PtRb2S2 in Immm, temperature: 300, bands: hse06, carriers: holes, doping: 19 by phonons at Γ and the response to a field (r2SCAN) => static dielectric constant used in AMSET 8.2, polar phonon effective energy ħω_eff 17 meV
Mg2PoI2 in R-3m, temperature: 300, bands: hse06, carriers: holes, doping: 19 by phonons at Γ and the response to a field (r2SCAN+rVV10) => static dielectric constant used in AMSET 11.5, polar phonon effective energy ħω_eff 30 meV